Calculated properties

Task: estimate the DFT-PBEsol result for the Pt-Ni-Cu-Al compound PtNi₂CuAl₄ [P4mm, #99].
Answer: density of states within about 0.4 eV of the Fermi level 0.346 states/eV per atom

Q: What does DFT-r2SCAN give for the copper chromium selenide Cu₄CrSe₄ [I4̄2m, #121]?
A: The density of states within about 0.4 eV of the Fermi level is 0.422 states/eV per atom, the spin polarisation near the Fermi level is 71.11 % and the largest spin moment on one atom is 2.933 μB.

Q: What does PET-OMAD-S (machine-learned potential) give for the potassium sodium strontium bromide KNaSr₂Br₆ [R3, #146]?
A: The bulk modulus is 18 GPa.

Task: estimate the DFT-PBEsol result for the (110) facet of Ti-W-Al compound Ti₂WAl [Fm3̄m, #225] (4.5 Å thick film).
Answer: density of states within about 0.2 eV of the Fermi level 1.603 states/eV per atom

Q: What does TASK give for the (110) surface of Al2Se3 [Imm2] (18.1 Å film)?
A: The electron affinity is 3.3 eV.

Task: estimate the SevenNet-l3i5 (machine-learned potential) result for a neutral S-on-Hf antisite (next to 4 S and 2 Se) in Hf2VS3Se3 [P1] (36-atom cell, from the pure elements) (remark: doubtful: it includes the strain energy of another functional's geometry).
Answer: formation energy 6.0 eV

Task: estimate the DFT-r2SCAN result for the Hᵢ× defect in Nb-Ir-Rh compound Nb₂IrRh [P4/mmm, #123] (32-atom supercell).
Answer: density of states within about 0.4 eV of the Fermi level 0.749 states/eV per atom

Task: estimate the revTPSS result for the B_C defect (next to 2 Sc and 4 Ta) in scandium tantalum carbide ScTaC₂ [Pmmn, #59] (25% B doping).
Answer: density of states within about 0.4 eV of the Fermi level 0.279 states/eV per atom

Task: estimate the DFT-PBEsol result for the copper cobalt antimonide Cu₉Co₂Sb [P3̄m1, #164] (remark: not the ground state).
Answer: formation energy 0.2 eV per atom

Q: What does HSE03 give for the Vac_As× defect (site 4 of 5) in In₈P₃As₅ [P3m1, #156] (48-atom supercell)?
A: The computed gap between filled and empty levels is 0.000 eV and the largest spin moment on one atom is 0.072 μB.

Task: estimate the DFT-r2SCAN result for Fe3Co2Ni3 [P4mm].
Answer: formation energy 0.0 eV per atom

Q: What does DFT-r2SCAN give for the Vac_Tl× defect in thallium palladium bromide Tl₂PdBr₄ [P4/mmm, #123] (28-atom supercell, referenced to the pure elements)?
A: The formation energy is 2.5 eV.

Q: What does PBEsol+DMFT give for the Ti-Mn-Fe-Pt compound TiMnFePt [F4̄3m, #216]?
A: The largest lasting moment of a d shell in the paramagnet is 3.601 μB and the largest instantaneous moment of a d shell is 3.746 μB.

Task: estimate the HSE03 result for a neutral Zr-on-Li antisite (site 1 of 2) in Li2MnZrSe4 [P2/m] (32-atom cell) (remark: not the ground state).
Answer: net spin moment of the cell 19.01 μB and largest spin moment on one atom 4.572 μB

Q: What does DFT-PBEsol give for a (11-20) film of Ag5Al (about 9 Å thick ({110} on the underlying cubic axes), with Cd for the outermost Ag)?
A: The work function is 4.1 eV.

Task: estimate the r2SCAN+SOC result for the Pt_Au defect in Zr-Au compound ZrAu [P4/mmm, #123] (on 1 of 16 sublattice sites) (remark: doubtful: it includes the strain energy of another functional's geometry).
Answer: substitution energy -0.7 eV

Q: What does PET-MAD-S 1.6 (machine-learned potential) give for the iridium bismuth selenide IrBiSe [P2₁3, #198]?
A: The formation energy is -0.3 eV per atom.

Task: estimate the DFT-PBEsol result for the Fᵢ× defect in strontium rhodium fluoride SrRhF₆ [R3̄m, #166] (24-atom supercell).
Answer: density of states within about 0.4 eV of the Fermi level 0.441 states/eV per atom, spin polarisation near the Fermi level -52.58 %, net spin moment of the cell 2 μB and largest spin moment on one atom 0.584 μB

Q: What does DFT-HSE06 give for the Cd_Zn defect (site 1 of 2) in magnesium zinc oxide Mg₅Zn₃O₈ [R3̄m, #166] (11.1% Cd doping)?
A: The computed widest gap near the Fermi level is 3.577 eV and the computed gap between filled and empty levels is 3.577 eV.

Q: What does SevenNet-0 (machine-learned potential) give for K2O6IBr [R3m]?
A: The bulk modulus is 18 GPa.

Q: What does DFT (LDA) give for the Vac_In× defect (site 1 of 5) in indium aluminum arsenide In₅AlAs₆ [C2, #5] (36-atom supercell)?
A: The computed gap between filled and empty levels is 0.000 eV.

Task: estimate the DFT-PBEsol result for the Vac_Fe× defect in barium lanthanum iron oxide Ba₃LaFe₂O₉ [P3̄m1, #164] (30-atom supercell).
Answer: density of states within about 0.4 eV of the Fermi level 0.399 states/eV per atom, spin polarisation near the Fermi level -35.88 %, net spin moment of the cell 12 μB and largest spin moment on one atom 2.238 μB

Q: What does DFT-PBEsol give for the Ba-Ni compound BaNi₃ [R3̄m, #166]?
A: The elastic constant C13 is 21.07 GPa, the elastic constant C33 is 131.3 GPa, the elastic constant C44 is 10.27 GPa and the Poisson's ratio (Hill average) is 0.314.

Q: What does DFT-HSE06 give for Ge substituting for Zn in ZnO2 [Pa-3] (1 in 8)?
A: The substitution energy is 2.4 eV.